ordered TiTe2.5Se0.5 (Pm, #6) was studied in r2SCAN+D3(BJ), where its average nearest-neighbor distance around Se (CN = 4) equals 2.752 Å and its average nearest-neighbor distance around Te (CN = 4) equals 2.899 Å.
MgAg2SnTe2Se2 (Fmm2) was studied in HSE06, where its average nearest-neighbor distance around Se (CN = 4) equals 2.635 Å.